DFT results

[CCSD(T)//ωB97X-D3(BJ)] gas-phase dipolar dissociation e⁻ + RuH2(CO)3 → RuH2(CO)2⁻ + CO⁺ + e⁻ (remark: not checked against measurements): thermochemical reaction threshold ΔE(0 K) = 14.08 eV
[RPBE//rev-vdW-DF2] SiHI_ads on molybdenum (110) (remark: the same calculation in rev-vdW-DF2 missed its lab check; some starts fell apart, so it may be short-lived): formation energy (gas-phase references: SiH4, HI, H2) = -2.19 eV
[r2SCAN+rVV10] amorphous Si3N4 with surface densities of 4.3 NH2 and 4.3 NH per nm², reaction [C6H4S]H* + RuO4 → [C6H4S]ORuO2(OH)* at a full inhibitor layer of benzenethiol (bound by PhSH + NH2* → C6H5S* + NH3; 3.4 per nm²), slab cell with a surface area of 1.16 nm² (remark: one patch of a glass that a learned potential made; the slab has a lower form): interatomic distance between the reacting hydrogen and oxygen atoms at the transition state = 1.56 Å, interatomic distance between the reacting carbon and oxygen atoms at the transition state = 1.80 Å, interatomic distance between the reacting carbon and hydrogen atoms at the transition state = 1.16 Å
[transition-state theory on ωB97M-V//r2SCAN+rVV10] amorphous Al2O3 with 7.2 OH/nm², bis(tert-butylimido)bis(dimethylamido)molybdenum adsorbed on a full inhibitor layer of bis(dimethylamino)dimethylsilane (bound by SiMe2(NMe2)2 + H* → SiC4H12N* + C2H7N; 1.8 per nm²), slab cell with a surface area of 1.11 nm² (remark: not checked against measurements; crowded by its periodic images; one patch of a glass that a learned potential made; the slab has a lower form; with estimated vibrations): log10[k_des,mol (s⁻¹)] at 150 °C = 11.2, log10[k_des,mol (s⁻¹)] at 250 °C = 12.9
[PBEsol] orthorhombic antipolar Hf0.5Zr0.5O2 (space group No. 61, Pbca) containing gadolinium on 6.25% of its cation sites and charge-balancing oxygen vacancies on 1.56% of its O sites, in-plane lattice fixed to the polar phase's (001) plane at +1% biaxial strain, most stable orientation of this phase, one Hf15Zr15Gd2O63 special quasirandom structure (remark: not checked against measurements): smallest of the three pseudocubic lattice parameters = 4.994 Å, pseudocubic lattice parameter bpc, with apc ≤ bpc ≤ cpc = 5.103 Å, longest pseudocubic lattice parameter = 5.312 Å
[PBE0-D3(BJ)//ωB97X-D3(BJ)] the product complex of the gas-phase ligand exchange SiH3N(CH3)2 + Zn(C2H5)2 → SiH2(CH2CH3)(N(CH3)2) + ZnH(C2H5), singlet (remark: not checked against measurements): enthalpy relative to the separated reactants at 298 K = -68.3 kJ mol⁻¹
[B2GP-PLYP-D3(BJ)//ωB97X-D3(BJ)] gas-phase dissociation Cu(acac)(NCMe) → Cu(NCMe) + acac, NCMe: acetonitrile, acac: acetylacetonato (remark: not checked against measurements): bond dissociation energy (BDE) at 0 K = 4.37 eV
[r2SCAN] added Ti atom in a-Ti47N33O20, inserted into the largest voids, then relaxed, average over sites (remark: a learned potential made the glass): Bader charge of Ti at the transition state of the easiest hop = 1.62 e, V_Bader(Ti) at the lowest-barrier saddle point = 9.8 Å³, on-site magnetic moment of titanium at the saddle point of the lowest-activation-energy hop = 0.3 Bohr magnetons, dNN(Ti) at the saddle point of the lowest-barrier hop = 1.95 Å